[optB86b-vdW] CoPtNi2Si4 (space group Amm2), Amm2 order with 50% unlike pairs (remark: doubtful: it includes the strain energy of another functional's geometry): relative energy taking the I4mm atomic ordering with 100% unlike-species pairs as zero = -20.09 meV/atom